Calculated properties

Crystal & Space group & Case & Theory & Remark & Result \\
\hline
W4Mn3Cr5Ge2Si2 & Fmm2 & - & MACE-MPA-0 (machine-learned potential) & - & Voigt–Reuss–Hill shear modulus 79.75 GPa; Young's modulus (Voigt–Reuss–Hill average) 206.5 GPa; frequency of the highest optical mode at Γ in the computed cell 264.2 cm⁻¹; mixing enthalpy with respect to P4/mmm W$_2$Mn$_4$GeSi and P4/mmm W$_2$Cr$_4$GeSi 4.459 meV per atom; Poisson's ratio (Voigt–Reuss–Hill average) 0.295; aggregate compressional wave velocity V$_P$ 5.016 km s⁻¹ \\
HgZnS$_2$ & No. 33 & (010) surface plane, 4.0 Å film & LDA & - & electron affinity 4.05 eV \\
Ba$_2$Mg$_2$SiGe & No. 26 & - & mBEEF & - & directional harmonic mean hole mass ⟨1/m$_h$*⟩⁻¹ 0.240 m_e; mixing enthalpy with respect to Pnma BaMgSi and Pnma BaMgGe 0.613 meV per atom \\
MoGaO$_3$ & No. 15 & - & r2SCAN+rVV10 & not the ground state & highest spin magnetic moment among all atomic sites 1.977 μ_B \\
YSc$_5$AlN$_7$ & No. 8 & neutral scandium-site vacancy (site 3 of 5), 42-atom cell, from the pure elements & LDA & doubtful: it includes the strain energy of another functional's geometry & E$_f$ 10.12 eV \\
CdInSbSe & R3m & (11-20) surface, 13.4 Å film & LDA & doubtful: it includes the strain energy of another functional's geometry & surface formation energy 0.41 J m⁻² \\
Sr2RhZn & R3m & neutral Zn vacancy, 28-atom cell, from the pure elements & r²SCAN & - & E$_f$ 1.48 eV \\
AuAsO3 & C2/m & (100) surface, 4.8 Å film & GGA-PBEsol & - & electron affinity 5.39 eV \\
Pb4SnTe5 & I4/mmm & (110) surface, 9.6 Å film & GAM & - & ionization energy 4.23 eV \\
TiTa$_2$W$_2$Mo$_4$ & No. 12 & - & GGA-PBEsol & - & density of states within about 0.2 eV of the Fermi energy 0.542 states/eV per atom; Voigt–Reuss–Hill shear modulus 109.4 GPa; Young's modulus (Voigt–Reuss–Hill average) 286.5 GPa; Poisson's ratio (Voigt–Reuss–Hill average) 0.310; aggregate compressional wave velocity V$_P$ 5.415 km s⁻¹; S-wave velocity of the polycrystalline material 2.844 km s⁻¹ \\
AgInSTe & Cc & (010) surface, 8.6 Å film & HSE & - & surface formation energy 0.31 J m⁻² \\
Ir$_2$AuZn$_3$ & No. 123 & substitutional indium on the zinc site (next to 4 Au, 4 Ir and 6 Zn), 1 in 12 & r2SCAN+SOC & - & density of states within about 0.4 eV of the Fermi energy 0.299 states/eV per atom \\